Calculated properties

- the gas-phase ligand exchange PtH(MeCp)(CH3)2 + BH3 → PtH2(MeCp)(CH3) + BH2CH3: transition-state theory with Eckart tunneling on r²SCAN-D4//ωB97X-D3(BJ) (remark: not checked against measurements; a lower saddle may exist) log10 of the high-pressure-limit rate constant (cm³ molecule⁻¹ s⁻¹) at 100 °C -20.9, log10 of the high-pressure-limit rate constant (cm³ molecule⁻¹ s⁻¹) at 200 °C -19.3, log10 of the high-pressure-limit rate constant (cm³ molecule⁻¹ s⁻¹) at 300 °C -18.3, log10 of the high-pressure-limit rate constant (cm³ molecule⁻¹ s⁻¹) at 400 °C -17.5
- the gas-phase silylation YCl3 + Si2Cl6 → Y(SiCl3)Cl2 + SiCl4: transition-state theory with Eckart tunneling on r²SCAN-D4//ωB97X-D3(BJ) (remark: not checked against measurements) log10 of the high-pressure-limit rate constant (cm³ molecule⁻¹ s⁻¹) at 100 °C -24.4, log10 of the high-pressure-limit rate constant (cm³ molecule⁻¹ s⁻¹) at 200 °C -22.5, log10 of the high-pressure-limit rate constant (cm³ molecule⁻¹ s⁻¹) at 300 °C -21.2, log10 of the high-pressure-limit rate constant (cm³ molecule⁻¹ s⁻¹) at 400 °C -20.3
- the gas-phase ligand exchange TaI5 + GeH4 → TaHI4 + GeH3I: transition-state theory with Eckart tunneling on PBE0-D3(BJ)//ωB97X-D3(BJ) (remark: not checked against measurements) log10 of the high-pressure-limit rate constant (cm³ molecule⁻¹ s⁻¹) at 100 °C -22.8, log10 of the high-pressure-limit rate constant (cm³ molecule⁻¹ s⁻¹) at 200 °C -20.8, log10 of the high-pressure-limit rate constant (cm³ molecule⁻¹ s⁻¹) at 300 °C -19.5, log10 of the high-pressure-limit rate constant (cm³ molecule⁻¹ s⁻¹) at 400 °C -18.5
- gas-phase ligand exchange MoO2(acac)2 + AlCl3 → MoO2(acac)Cl + Al(acac)Cl2, acac: acetylacetonate: transition-state theory with Eckart tunneling on r²SCAN-D4//ωB97X-D3(BJ) (remark: not checked against measurements; in ωB97M-V at 300 °C it's limited by collisions, so only an upper bound; part of the path wasn't followed, so the barrier may be higher; overstated, as the saddle lies below the reactants) log10 of the high-pressure-limit rate constant (cm³ molecule⁻¹ s⁻¹) at 100 °C -9.6, log10 of the high-pressure-limit rate constant (cm³ molecule⁻¹ s⁻¹) at 200 °C -9.6, log10 of the high-pressure-limit rate constant (cm³ molecule⁻¹ s⁻¹) at 300 °C -9.6, log10 of the high-pressure-limit rate constant (cm³ molecule⁻¹ s⁻¹) at 400 °C -9.6